LDA run on tetragonal HfO2:Al,Nb (P42/nmc, 6.25% Al and 6.25% Nb relative to all cations), epitaxially strained to the (001) plane of the polar phase at +2% biaxial strain, in its own lowest-energy orientation, single Hf28Al2Nb2O64 SQS (remark: not checked against measurements; the tetragonal cell is distorted, and is tetragonal only on average) finished: shortest pseudocubic lattice parameter = 4.963 angstrom, intermediate axis length of the pseudocubic unit cell = 5.040 angstrom, length of the longest pseudocubic cell edge = 5.282 angstrom
r2SCAN+rVV10 run on a-InGaZnO4 with an OH site density of 6.9 sites/nm², HfCl4 adsorbed, 1.16 nm² periodic slab model (remark: not checked against measurements; includes a rearrangement of the surface; one patch of a glass that a learned potential made; the adsorbed molecule has a nearly broken bond; the slab has a lower form) finished: adsorption energy for molecular (undissociated) adsorption, negative if favorable = -3.34 eV
harmonic transition-state theory on r2SCAN+rVV10//rev-vdW-DF2 run on reaction RhCp(CO)2* + O* → Rh(cyclo[CCHCHCHCH])(CO)2* + OH* on Rh(111) (remark: the same calculation in rev-vdW-DF2 missed its lab check on barriers; the slab's lower magnetic state isn't used) finished: lg(kf/s⁻¹) at 200 °C, site-normalised, unit coverages = 2.7, lg(kf/s⁻¹) at 300 °C, site-normalised, unit coverages = 4.5, lg(kf/s⁻¹) at 400 °C, site-normalised, unit coverages = 5.7
scalar-relativistic r2SCAN run on an isolated pair of neutral He and Rb atoms, lowest electronic state found, spin-unrestricted finished: difference between the numbers of majority- and minority-spin electrons at 0.07 Å = 1, difference between the numbers of majority- and minority-spin electrons at 0.1 Å = 1, difference between the numbers of majority- and minority-spin electrons at 0.125 Å = 1, difference between the numbers of majority- and minority-spin electrons at 0.15 Å = 1, difference between the numbers of majority- and minority-spin electrons at 0.2 Å = 1, difference between the numbers of majority- and minority-spin electrons at 0.25 Å = 1